Calculated properties

formula	space group	case	theory	remark	result
the gas-phase dissociative ionization e⁻ + SOCl2 → SOCl⁺ + Cl + 2 e⁻	-	-	B2GP-PLYP-D3(BJ)//ωB97X-D3(BJ)	not checked against measurements	0 K thermochemical limit for the reaction 11.60 eV
HfZrO4	Pc	vacancy of O next to a vacancy of O, polar orthorhombic phase, Hf and Zr in alternate (001) planes, charge 0, on the O site with 2 Hf at 2.12 to 2.24 Å and 2 Zr at 2.15 to 2.26 Å, atom: O with 2 Hf at 2.10 to 2.17 Å and 2 Zr at 2.16 to 2.33 Å, 2.4 Å from the defect	r2SCAN ΔSCF	such values missed their lab check	O 1s BE shift referenced to the same crystallographic site in the pristine host 0.09 eV; ΔE_B(O 1s) relative to the perfect-crystal O site average 0.31 eV; O 1s initial-state CLS vs. the equivalent site in defect-free bulk 0.19 eV; screening contribution to the O 1s binding-energy shift with respect to the corresponding site in the pristine crystal -0.10 eV
4H-silicon carbide	-	substitutional B on the Si site adjacent to F in an interstitial position, polytype 4H, defect charge 0, Si position with 4-fold C coordination at 1.89-1.90 Å	r²SCAN	-	net Bader charge of one silicon atom located 3.0 Å from the centre of the defect 2.76 e; Si Bader charge (mean of 2 atoms, 3.1 Å from defect centre) 2.75 e; Si Bader charge (mean of 2 atoms, 3.3 Å from defect centre) 2.75 e; net Bader charge of one carbon atom located 3.3 Å from the centre of the defect -2.70 e; C Bader charge (mean of 2 atoms, 3.4 Å from defect centre) -2.71 e; net Bader charge of one silicon atom located 3.4 Å from the centre of the defect 2.74 e
bare TiN(100)	-	reaction [C5H7O2]* + MoCp2H2 → H* + [C5H7O2]MoH(C5H5)2* (MoCp2H2 = bis(cyclopentadienyl)dihydridomolybdenum) at a full inhibitor layer of acetylacetone (enol) (bound by Hacac → C5H7O2* + ½ H2; 3.4 per nm²), less one molecule per cell,, 1.78 nm² cell	r2SCAN+rVV10	not checked against measurements; a spectator ligand has slipped on or left its metal	final-state energy with products adsorbed, relative to reactants at infinite separation 2.28 eV
Σ49 (9-14)[11-2] symmetric tilt grain boundary in bcc Mo	-	-	r²SCAN	this method missed its lab check	γ_GB 2.338 J m⁻²; areal excess volume 0.29 Å
tetragonal (P42/nmc) Hf0.5Zr0.5O2 with Y on 6.25% of the cation sites and compensating vacancies on 1.56% of the O sites	-	clamped to the polar phase's (001) plane at 0% biaxial strain, in its own lowest orientation, one quasi-random Hf15Zr15Y2O63 cell	r²SCAN	not checked against measurements; the tetragonal cell is distorted, and is tetragonal only on average	tr(ε_∞)/3 4.79
cubic copper	Fm-3m, #225	(111) cleavage with V replacing Cu atoms at the fracture plane, V areal density 4.52 nm⁻², i.e. 1 per 4 in-plane primitive cells, uncharged cell, interlayer spacing 2.06 Å at the cut	r2SCAN+rVV10 on r2SCAN geometries	the same calculation in r2SCAN missed its lab check	change in relaxed cleavage energy per vanadium atom (energy of segregation from the crystal to the cleaved surface, negative means embrittlement) 0.04 eV; relative change in relaxed cleavage energy compared with the pristine crystal 0.8 %
Rh	Fm-3m	free-standing 0.66 nm thick (111) film, 3 atomic layers, with 8 H atoms/nm² adsorbed in an ordered layer on the top face, 300 K, current along [10-1]	r²SCAN	not checked against measurements; magnetic here, unlike the bulk, perhaps spuriously; functionals differ widely on its moments	ballistic conductance per unit width at E − E_F = -0.2 eV 15.1 G₀/nm; ballistic conductance per unit width at E − E_F = -0.1 eV 15.0 G₀/nm; ballistic conductance per unit width at E − E_F = +0.1 eV 14.4 G₀/nm; ballistic conductance per unit width at E − E_F = +0.2 eV 14.4 G₀/nm
gaseous Si(NH2)(OMe)2⁻	-	singlet, anion of: amidodimethoxosilicon	ωB97X-D3(BJ)	-	Hirshfeld charge of the silicon atom -0.04 e; Hirshfeld partial charge on the amido ligand -0.26 e; Hirshfeld charge summed over the atoms of a single methoxo ligand -0.35 e
β-Si₃N₄(0001) with surface group densities of 6.0 nm⁻² for NH₂ and 6.0 nm⁻² for NH	-	etch step (*N)2SiF2 + MeOH(g) → (*N)SiF2(OCH3) + *NH (MeOH breaking the Si-N back bond; once the site has reacted with 1 HF; the site also has a dative bond to *NH2), cell area 1.50 nm²	r2SCAN+rVV10	charges from the smooth valence density	transition-state Bader charge q of the reacting nitrogen atom -2.21 e; transition-state Bader charge q of the reacting silicon atom 3.19 e; transition-state Bader charge q of the reacting oxygen atom -1.37 e; transition-state Bader charge q of the reacting hydrogen atom 0.68 e
bare AlN(10-10)	-	surface Al atom (bonded to 3 N, and to Cl of the adsorbate; 0.1 Å below the adsorbate-free surface's top heavy atom) beside reacted BCl3 (split into BCl2 (on Al and N) and Cl (on Al)), coverage 1.08 per nm²	r2SCAN ΔSCF on r2SCAN+rVV10 geometries	its lab check passed, but had no case like this; its calibration, in a metal, may not carry over; other products may be lower	aluminum 2p3/2 ionisation energy referred to the adsorbate-free surface's vacuum level after calibration against a single measured line 79.32 eV
In-Zn-O in the amorphous phase (In:Zn at. ratio 5:1)	-	In atom (bonded to 5 O; 3.72 Å from the defect) at an O vacancy (charge 0; the missing O was bonded to 1 In and 2 Zn; nearest metals In at 1.7 Å, Zn at 1.7 Å, Zn at 2.6 Å, In at 3.5 Å and In at 3.6 Å)	r²SCAN	not checked against measurements; a learned potential made the glass; with the core hole its sign may differ	initial-state chemical shift of the In 1s binding energy from its mean in the defect-free film 0.36 eV; In 1s binding energy shift without final-state effects, relative to the same atom in the absence of the defect -0.01 eV
Br2 adsorbed on Ir(111), with a quarter layer of O in fcc hollows (2×2)	-	coverage 0.98 per nm², reacted: split into 2 × Br (on Ir), 1 Br-Br bond opened	r2SCAN+rVV10	not checked against measurements; other products may be lower	energy of reactive adsorption from the gas phase, negative for exothermic adsorption -3.25 eV
an O vacancy near the interface of SiO2 on Si0.75Ge0.25(001) strained to Si	-	2.1 Å into the amorphous SiO2 from interface 2, at a site bonded to 2 Si	TASK	one site in one model; the same calculation in HSE06 missed its lab check	Hubbard U of the defect level, U_eff, with q = +1 as the middle charge state -2.03 eV
loss of H⁻ from CHBrI on gas-phase electron attachment to leave neutral CBrI	-	-	PBE0-D3(BJ)//ωB97X-D3(BJ)	not checked against measurements	0 K thermochemical limit for the reaction 3.31 eV
bare Ru(0001) versus amorphous SiO2 with 4.1 OH per nm²	-	initial uptake of tricarbonyl(trimethylenemethane)ruthenium after the inhibitor C6H6 (100 Pa; a layer with a one-molecule gap in each cell wherever it stays), precursor at 10 Pa	transition-state theory on rev-vdW-DF2//r2SCAN+rVV10 (no better than guessing on published processes)	this method missed its lab check on sticking probabilities; first steps on ideal surfaces, not a film's selectivity; one patch of a glass that a learned potential made; the reference surface relaxed to a lower form; the slab has a lower form; this approach missed its lab check on selectivity; uptake on Ru(0001) may be too high	log10[uptake rate on Ru(0001) / uptake rate on SiO₂] at 150 °C 8.7